Computed values

KNaCdSnS4 (space group I-4) by PBEsol → electron band mass 0.28 m_e
Al3Ti2 (space group C2/m) by HSE06 → volume per atom 16.1 Å^3/atom
ordered MgBr0.5I1.5 (space group Pm), +3% uniaxial strain along [010] by MACE-MPA-0+D3(BJ) (machine-learned potential) → total energy per atom referenced to zero strain 3.881 meV per atom, uniaxial tensile stress (negative in compression) 1.234 GPa
NbS3TeW (space group P3m1) by HSE06+D3(BJ) → elastic stiffness constant C33 101.5 GPa, elastic stiffness constant C44 18.37 GPa, Poisson's ratio (Voigt–Reuss–Hill average) 0.237
AlLu2O6Sn3 (space group C2/m), on the lattice of Lu2ScSn3O6 by HISS → calculated band-gap energy 0.00 eV
CrCuTe4 (space group P2/m) by HSE06 → total magnetic moment per atom 0.51 μB per atom
AgInZr (space group Cmcm) by r2SCAN → a-axis length 4.759 Å, cell parameter along the b axis 8.246 Å, c-axis length 6.248 Å, D_calc 8.503 g cm⁻³, average nearest-neighbor distance ⟨d_NN⟩ 2.873 Å, mean bond length at the Ag site for 11-fold coordination 3.042 Å
La2SbTe (space group R3m) by PET-MAD-S 1.6 (machine-learned potential) → E_form -1.67 eV per atom
AuRuZn2 (space group Fm-3m) by r2SCAN → resistivity ρ at 300 K 5.2 μΩ-cm
LaS2 (space group C2/m) by r2SCAN → D_calc 4.306 g cm⁻³, average nearest-neighbor distance ⟨d_NN⟩ 2.621 Å, a-axis length 8.139 Å, cell parameter along the b axis 5.084 Å, c-axis length 7.653 Å, conventional unit-cell parameter β 98.51 deg [experiment: LaS2 (tetragonal): density = 4.9 g/cm³]
CaGd2InS (space group P4/mmm) by MS0 (remark: not the ground state) → density of states N(E) averaged over approximately E_F ± 0.2 eV 0.400 states/eV per atom, spin polarization ratio near the Fermi energy 44.20 %, maximum site-projected spin moment 7.045 μ_B
LaS2Sc (space group R-3m), on the lattice of LaYS2 by HSE06 → lowest zone-center optical phonon frequency (negative if imaginary) 42.65 1/cm